Calculated properties

gaseous Ni(OH)(hfac), name: (hexafluoroacetylacetonato)(hydroxo)nickel by G0W0@ωB97X-D3(BJ)//ωB97X-D3(BJ) (remark: not checked against measurements) => binding energy of occupied level 25 counted down from the HOMO, degenerate levels counted once 16.3 eV, binding energy of occupied level 26 counted down from the HOMO, degenerate levels counted once 16.4 eV, binding energy of occupied level 27 counted down from the HOMO, degenerate levels counted once 16.5 eV, binding energy of occupied level 28 counted down from the HOMO, degenerate levels counted once 16.9 eV, binding energy of occupied level 29 counted down from the HOMO, degenerate levels counted once 17.1 eV, binding energy of occupied level 30 counted down from the HOMO, degenerate levels counted once 17.2 eV
gaseous Co(CO)2(NO)(PH3), name: dicarbonyl(nitrosyl)(phosphine)cobalt by G0W0@ωB97X-D3(BJ)//ωB97X-D3(BJ) (remark: not checked against measurements; spin-contaminated) => binding energy of occupied level 25 counted down from the HOMO, degenerate levels counted once 34.9 eV, binding energy of occupied level 26 counted down from the HOMO, degenerate levels counted once 35.7 eV